Simulation summary

gamma′-TaCo₃ (+1% uniaxial strain parallel to [001]) was studied in revPBE, where its electronic DOS in a window of about ±0.2 eV centered on the Fermi energy equals 0.921 states/eV per atom and its average Fermi velocity equals 2.609 10⁵ m/s.
RuIrGeV (P4mm) was studied in MACE-MPA-0 (machine-learned potential), where its E_form equals -0.26 eV atom⁻¹.